Computed values

When Ca9CdO10 in C2/m is calculated with HSE, the computed energy band gap is 5.09 eV.
When LaMg3As3 in P63/mmc is calculated with r2SCAN+rVV10, the computed energy band gap is 1.06 eV.
When Mg4Zn3Sb2O12 in C2/c is calculated with HSE, the computed energy band gap is 3.63 eV.
We ran HSE on 6H-silicon carbide and found that its computed energy band gap is 2.91 eV. In the lab, it shows a band gap of 3.05 eV (6H).
We ran HSE on C8H20AlNO in P-1 and found that its computed energy band gap is 6.07 eV.
When CdMnIn4Se8 in P-4 is calculated with r2SCAN+rVV10, the computed energy band gap is 1.43 eV.
We ran HSE on Co3OF5 in P-1 and found that its computed energy band gap is 2.49 eV.
We ran HSE on KNaRuO4 in P21/m and found that its computed energy band gap is 2.63 eV.
We ran r²SCAN on K2NdIO6 in Fm-3m (remark: 4f levels left out) and found that its computed energy band gap is 3.09 eV.
When Y2CoMnO6 in P21/c is calculated with GW (G0W0 from r2SCAN), the computed energy band gap is 1.97 eV.
We ran HSE on YHf2N3 in Immm and found that its computed energy band gap is 0.00 eV.
When TlUBr4 in C2/c is calculated with HSE, the computed energy band gap is 0.20 eV.
When CsKAgBr3 in P21/m is calculated with HSE, the computed energy band gap is 3.88 eV.
We ran HSE on PbHfGeO5 in C2/c and found that its computed energy band gap is 4.32 eV.
We ran HSE on hexagonal chlorapatite Ca5(PO4)3Cl and found that its computed energy band gap is 7.17 eV.
We ran HSE on Na2AgCeCl8 in P-1 and found that its computed energy band gap is 1.60 eV.